Calculated properties

compound  case  theory  remark  result
CH3OH adsorbed on Ir(111) precovered with 1.9 acac per nm²  1.61 nm² cell, acac: acetylacetonate  rev-vdW-DF2  this method missed its lab check on clean surfaces  adsorption energy E_ads (negative = bound) -0.81 eV
atomic I adsorbed on Si-terminated tetragonal WSi2(112) precovered with 6.4 I per nm²  1.24 nm² cell  r2SCAN+rVV10//rev-vdW-DF2  the same calculation in rev-vdW-DF2 missed its lab check on clean surfaces; the surface itself rearranges  adsorption energy E_ads (negative = bound) -2.12 eV; coverage-induced change in adsorption energy from the clean surface (positive if weaker) 0.72 eV
RuO4 adsorbed on the Al/Ru-terminated RuAl(110) surface  -  r2SCAN+rVV10//rev-vdW-DF2  the same calculation in rev-vdW-DF2 missed its lab check; the slab's lower magnetic state isn't used  adsorption energy E_ads (negative = bound) -7.05 eV; formation energy relative to Ru(s), H2O(g) and H2(g) 0.13 eV
Si-terminated hexagonal MoSi2(10-11) with adsorbed CH2CHCHCH2  -  RPBE//rev-vdW-DF2  the same calculation in rev-vdW-DF2 missed its lab check  adsorption energy E_ads (negative = bound) -0.59 eV; formation energy (reference species: CH4(g), H2(g)) 4.48 eV
W(CO)6 on bare beta-Si3N4(0001)  coverage 0.67 per nm², intact  rev-vdW-DF2//r2SCAN+rVV10  not checked against measurements; the surface is metastable, as it has a lower form  adsorption energy (negative if bound) -4.83 eV
SiH4 adsorbed on Rh(211) precovered with 5.6 Cl per nm²  1.07 nm² cell  r2SCAN+rVV10//rev-vdW-DF2  the same calculation in rev-vdW-DF2 missed its lab check on clean surfaces; an adsorbed state may be short-lived; only a state on top of the layer, and a chemisorbed one may have been missed; it may split as it lands; the slab's lower magnetic state isn't used  adsorption energy E_ads (negative = bound) -0.21 eV
Ru/Si-terminated CsCl-type RuSi(110) precovered with 7.2 Cl per nm², with SiHCl3 adsorbed  0.97 nm² cell  rev-vdW-DF2  this method missed its lab check on clean surfaces  adsorption energy E_ads (negative = bound) -0.38 eV
Ni(CH2CHCH2)2 adsorbed on Ni/Si-terminated NiSi(111) precovered with 2.6 H per nm²  1.16 nm² cell  optB88-vdW//rev-vdW-DF2  the same calculation in rev-vdW-DF2 missed its lab check on clean surfaces; the layer rearranges into a higher form than its reference, and a lower one may exist  adsorption energy E_ads (negative = bound) -2.35 eV; coverage-induced change in adsorption energy from the clean surface (positive if weaker) 0.89 eV
C2H5-precovered Ru(0001) (5.9 C2H5 per nm²) with adsorbed NH3  1.02 nm² cell  rev-vdW-DF2  this method missed its lab check on clean surfaces  adsorption energy E_ads (negative = bound) -0.50 eV; coverage-induced change in adsorption energy from the clean surface (positive if weaker) 0.69 eV
Ti(N(CH3)2)2Cl2 adsorbed on Si-terminated C54-TiSi2(111) precovered with 8.8 Si per nm²  1.82 nm² cell  RPBE//rev-vdW-DF2  the same calculation in rev-vdW-DF2 missed its lab check on clean surfaces; the search may have missed a lower arrangement of the layer  adsorption energy E_ads (negative = bound) 0.46 eV
Mo(acac)3 adsorbed on Mo(110) precovered with 1.1 acac per nm²  1.75 nm² cell, acac: acetylacetonate  rev-vdW-DF2  this method missed its lab check on clean surfaces; the layer rearranges into a higher form than its reference, and a lower one may exist; the search may have missed a lower arrangement of the layer  adsorption energy E_ads (negative = bound) -6.12 eV; coverage-induced change in adsorption energy from the clean surface (positive if weaker) 0.72 eV
clean amorphous Al2O3 with adsorbed BCl3  coverage 0.90 per nm², intact  r2SCAN+rVV10  not checked against measurements; one small patch, and a learned potential made the glass; at best metastable, as a reacted form is lower in r2SCAN+rVV10; a bond of the surface opens  adsorption energy (negative if bound) -2.11 eV
TaCl5 adsorbed on Al-terminated Al3Ta(110) with 17.2 × 10¹⁴ atoms/cm² of predeposited Al  1.4 nm² cell  r2SCAN+rVV10//rev-vdW-DF2  the same calculation in rev-vdW-DF2 missed its lab check on clean surfaces; an adsorbed state may be short-lived  adsorption energy E_ads (negative = bound) -1.10 eV; coverage-induced change in adsorption energy from the clean surface (positive if weaker) 1.46 eV
AlH2(EtCp) adsorbed on Al-terminated NiAl(100)  -  RPBE//rev-vdW-DF2  the same calculation in rev-vdW-DF2 missed its lab check; an adsorbate's ring lies on the surface, and has nearly left its metal  adsorption energy E_ads (negative = bound) -1.83 eV; formation energy relative to Al(s), CH4(g) and H2(g) 6.82 eV
adsorbed TaCl5 on a bare monoclinic HfO2 (001) surface  coverage 0.95 per nm², intact  HSE06-D3//r2SCAN+rVV10  not checked against measurements; the surface is metastable, as it has a lower form; at best metastable, as a reacted form is lower in r2SCAN+rVV10  adsorption energy (negative if bound) -3.75 eV
SiH2(NEt2)2 adsorbed on bare InP(110)  coverage 0.51 per nm², intact  r2SCAN+rVV10  this method missed its lab check  adsorption energy (negative if bound) -1.23 eV
adsorbed CH3 on the silicon-terminated (111) surface of NiSi2 already bearing 1.7 PF3 per square nanometer  1.15 nm² cell  optB88-vdW//rev-vdW-DF2  the same calculation in rev-vdW-DF2 missed its lab check on clean surfaces; an adsorbed state may be short-lived  adsorption energy E_ads (negative = bound) -2.75 eV; coverage-induced change in adsorption energy from the clean surface (positive if weaker) -0.07 eV
SiH2Cl2 on CoSi(100) with mixed Co/Si termination and a Me-amd precoverage of 3.2 per nm²  1.56 nm² cell, Me-amd: N,N'-dimethylacetamidinate  RPBE//rev-vdW-DF2  the same calculation in rev-vdW-DF2 missed its lab check on clean surfaces; it may split as it lands; the layer has a lower arrangement that the search missed  adsorption energy E_ads (negative = bound) 0.22 eV
BCl3 adsorbate on Si(111) with a complete Si–OH termination layer  coverage 0.87 per nm², intact  RPBE-D3//r2SCAN+rVV10  not checked against measurements; an idealized termination; a bond of the surface opens  adsorption energy (negative if bound) -0.69 eV
Zr(NMe2)4 adsorbed on hydroxylated bixbyite In2O3(111), with 3.4 bridging OH per nm²  coverage 0.56 per nm², intact  RPBE-D3//r2SCAN+rVV10  not checked against measurements; at best metastable, as a reacted form is lower in r2SCAN+rVV10; a bond of the surface opens  adsorption energy (negative if bound) -1.41 eV
adsorbed SiH4 on the silicon-terminated (10-12) surface of NbSi2 already bearing 3.9 N(CH3)2 per square nanometer  1.53 nm² cell  optB88-vdW//rev-vdW-DF2  the same calculation in rev-vdW-DF2 missed its lab check on clean surfaces; the layer rearranges into a higher form than its reference, and a lower one may exist; it may split as it lands  adsorption energy E_ads (negative = bound) -0.15 eV
Al(CH3)F2 adsorbed on Al-terminated D023-ZrAl3(110)  -  rev-vdW-DF2  this method missed its lab check  adsorption energy E_ads (negative = bound) -1.99 eV; formation energy w.r.t. Al(s) + CH4(g) + HF(g) + H2(g) -4.05 eV
Al(CH3)3/CoAl(110) adsorption system (Al/Co-terminated, 6.6 CO/nm² preadsorbed)  0.91 nm² cell  rev-vdW-DF2  this method missed its lab check on clean surfaces; an adsorbed state may be short-lived  adsorption energy E_ads (negative = bound) -0.64 eV
MeOH adsorbed on fluorinated wurtzite ZnO(0001), with 5.6 bridging F per nm²  coverage 0.92 per nm², intact  r2SCAN+rVV10  not checked against measurements; the slab has an unscreened polarization field; a bond of the surface opens  adsorption energy (negative if bound) -1.26 eV
SiH(NMe2)3 adsorbed on bare Al(111)  coverage 0.91 per nm², intact  r2SCAN+rVV10  this method missed its lab check  adsorption energy (negative if bound) -0.69 eV
WF6 adsorbed on Ge(100)-(2×1) with one SH and one H per dimer, all SH on the same side of the row  coverage 0.78 per nm², intact  RPBE-D3//r2SCAN+rVV10  not checked against measurements; the gap nearly closes, so it's sensitive to the cell and method  adsorption energy (negative if bound) -0.33 eV
EtOH adsorbed on GaN(10-10), with one NH2 on each top Ga and one H on each top N  coverage 1.01 per nm², intact  r2SCAN+rVV10  not checked against measurements  adsorption energy (negative if bound) -0.72 eV
Ta(CH3)3Cl2 adsorbed on Si-terminated TaSi2(10-12) with 11.8 × 10¹⁴ atoms/cm² of predeposited Si  1.53 nm² cell  optB88-vdW//rev-vdW-DF2  the same calculation in rev-vdW-DF2 missed its lab check on clean surfaces  adsorption energy E_ads (negative = bound) -0.88 eV; coverage-induced change in adsorption energy from the clean surface (positive if weaker) 0.21 eV
NiCp(NO) adsorbed on Ni-terminated δ-Ni2Si(100) (axes b < a < c) precovered with 3.8 Cl per nm²  1.05 nm² cell  optB88-vdW//rev-vdW-DF2  the same calculation in rev-vdW-DF2 missed its lab check on clean surfaces; the layer rearranges into a higher form than its reference, and a lower one may exist; an adsorbate's ring lies on the surface, and has nearly left its metal  adsorption energy E_ads (negative = bound) -2.58 eV; coverage-induced change in adsorption energy from the clean surface (positive if weaker) 0.29 eV
CoCp(CO)2 adsorbed on Si-terminated CoSi2(111) precovered with 8.1 H per nm²  1.49 nm² cell  RPBE//rev-vdW-DF2  the same calculation in rev-vdW-DF2 missed its lab check on clean surfaces; the layer has a lower arrangement that the search missed  adsorption energy E_ads (negative = bound) 0.10 eV